Simulation summary

When LiWF6 [P-1] is calculated with r2SCAN+U, the nearest-neighbour W–F distance is 1.89 Å and the nearest-neighbour Li–F distance is 2.00 Å. When TiTaGeC [No. 186] is calculated with r²SCAN, the per-atom electron population of the occupied Ge(4p) states is 2.8, the germanium 4p band centre (filled states only, Fermi level at zero) is -3.66 eV, the per-atom electron population of the occupied C(2p) states is 3.3 and the carbon 2p band centre (filled states only, Fermi level at zero) is -4.56 eV. When CoRuZnGe [F-43m] is calculated with r²SCAN, the imaginary part of the interband dielectric function at 0.5 eV is 35, the imaginary part of the interband dielectric function at 0.75 eV is 26, the imaginary part of the interband dielectric function at 1 eV is 24, the imaginary part of the interband dielectric function at 1.25 eV is 27, the imaginary part of the interband dielectric function at 1.5 eV is 32 and the imaginary part of the interband dielectric function at 2 eV is 18. We ran r²SCAN on LaYCo₂ [No. 38] and found that its G-modulus is 20.1 GPa, its elastic modulus (E) is 52.6 GPa, its Poisson's ratio is 0.31, its density is 6.25 g cm⁻³, its bulk modulus −V(∂P/∂V) is 40.2 GPa and its elastic anisotropy index Aᵁ is 2.0. When HfZrTiPd₄As₄ [No. 6] is calculated with r²SCAN, the Zr quadrupolar coupling magnitude is 12.5 MHz, the Zr NQR frequency ν_NQR (highest line) is 3.70 MHz, the principal component of the electric field gradient at the titanium site is -1.63 ×10²¹ V/m², the asymmetry parameter of the electric field gradient at Ti is 0.31, the Ti quadrupolar coupling magnitude is 9.73 MHz and the Ti NQR frequency ν_NQR (highest line) is 2.06 MHz. We ran r²SCAN on HfTiRh [No. 129] and found that its mean Bader basin volume V_Bader of Hf is 16.1 Å^3, its mean Bader basin volume V_Bader of Ti is 12.3 Å^3 and its mean Bader basin volume V_Bader of Rh is 21.6 Å^3. We ran r²SCAN on Zr₂Pt₂Ag [No. 127] (remark: metallic, and in good metals electrons carry most of the heat) and found that its Pugh's ductility index (B/G) is 3.06, its longitudinal wave velocity is 4.37 km s⁻¹, its v_t is 2.08 km s⁻¹, its mean sound speed is 2.34 km s⁻¹, its Debye temperature is 261 K and its amorphous limit of the lattice thermal conductivity is 0.67 W m-1 K-1. We ran r2SCAN+U on FeScF₆ [No. 148] and found that its principal component of the electric field gradient at the fluorine site is 8.54 ×10²¹ V/m² and its asymmetry parameter of the electric field gradient at F is 0.11. When iron tetraboride [No. 194] is calculated with r²SCAN, the C11 is 485 GPa, the C12 is 115 GPa, the C13 is 112 GPa, the C33 is 601 GPa and the C44 is 222 GPa. We ran r²SCAN on NaPb2GaO6 [R3] and found that its nearest-neighbour Ga–O distance is 1.98 Å, its nearest-neighbour Pb–O distance is 2.11 Å and its nearest-neighbour Na–O distance is 2.23 Å. We ran r²SCAN on Cu₃Ga₇ [No. 229] and found that its per-atom electron population of the occupied Cu(3d) states is 9.7, its copper 3d band centre (filled states only, Fermi level at zero) is -4.21 eV, its per-atom electron population of the occupied Ga(4s) states is 1.2, its gallium 4s band centre (filled states only, Fermi level at zero) is -6.12 eV, its per-atom electron population of the occupied Ga(4p) states is 2.0 and its gallium 4p band centre (filled states only, Fermi level at zero) is -4.23 eV. We ran r²SCAN on NaBeN [No. 64] and found that its per-atom electron population of the occupied N(2p) states is 4.4 and its centroid of the occupied N 2p PDOS (E_VBM = 0) is -2.05 eV.